crystal; symmetry; method; result
inverse perovskite LiSrH3; Pm-3m; r2SCAN shifted to the HSE06 gap; "direct absorption edge (α = 10 μm⁻¹) 4.71 eV; α_dir(589 nm) 0.00 per μm; ideal PCE at 0.5 μm absorber thickness (direct transitions only) 0.0 %"
Cs2SrSnCl6; Fm-3m; r2SCAN+rVV10 shifted to the HSE06 gap; "direct absorption edge (α = 10 μm⁻¹) 4.63 eV; α_dir(589 nm) 0.00 per μm; ideal PCE at 0.5 μm absorber thickness (direct transitions only) 0.0 %"
K6EuBr8; Fm-3m; r2SCAN+rVV10 shifted to the HSE06 gap; "direct absorption edge (α = 10 μm⁻¹) 7.65 eV; α_dir(589 nm) 0.00 per μm; ideal PCE at 0.5 μm absorber thickness (direct transitions only) 0.3 %"
Cs2NiF6; Fm-3m; r2SCAN+U shifted to the HSE06 gap; "direct absorption edge (α = 10 μm⁻¹) 5.17 eV; α_dir(589 nm) 0.00 per μm; ideal PCE at 0.5 μm absorber thickness (direct transitions only) 0.0 %"
RbAt; Fm-3m; r2SCAN shifted to the HSE06 gap+SOC; "direct absorption edge (α = 10 μm⁻¹) 4.41 eV; α_dir(589 nm) 0.00 per μm; ideal PCE at 0.5 μm absorber thickness (direct transitions only) 3.1 %"
K3Ca(PO4)2; C2/m; r2SCAN shifted to the HSE06 gap; "direct absorption edge (α = 10 μm⁻¹) 1.62 eV; ideal PCE at 0.5 μm absorber thickness (direct transitions only) 21.8 %"
CoSO4; F-43m; r2SCAN+U shifted to the HSE06 gap; "direct absorption edge (α = 10 μm⁻¹) 5.16 eV; α_dir(589 nm) 0.00 per μm; ideal PCE at 0.5 μm absorber thickness (direct transitions only) 0.0 %"
Ba2LuNpO6; Fm-3m; r2SCAN shifted to the HSE06 gap; "direct absorption edge (α = 10 μm⁻¹) 5.28 eV; α_dir(589 nm) 0.00 per μm; ideal PCE at 0.5 μm absorber thickness (direct transitions only) 1.2 %"
Na6CoBr6Cl2; R-3m; r2SCAN+U+rVV10 shifted to the HSE06 gap; "direct absorption edge (α = 10 μm⁻¹) 4.97 eV; α_dir(589 nm) 0.00 per μm; ideal PCE at 0.5 μm absorber thickness (direct transitions only) 0.0 %"
Fr2LaInBr6; Fm-3m; r2SCAN+rVV10 shifted to the HSE06 gap; "direct absorption edge (α = 10 μm⁻¹) 3.68 eV; α_dir(589 nm) 0.00 per μm; ideal PCE at 0.5 μm absorber thickness (direct transitions only) 1.3 %"
Cs2PtF6; Fm-3m; r2SCAN shifted to the HSE06 gap; "direct absorption edge (α = 10 μm⁻¹) 7.60 eV; α_dir(589 nm) 0.00 per μm; ideal PCE at 0.5 μm absorber thickness (direct transitions only) 0.0 %"
Mn3Al2Si3O12; Ia-3d; r2SCAN+U shifted to the HSE06 gap; "direct absorption edge (α = 10 μm⁻¹) 7.23 eV; α_dir(589 nm) 0.00 per μm; ideal PCE at 0.5 μm absorber thickness (direct transitions only) 0.0 %"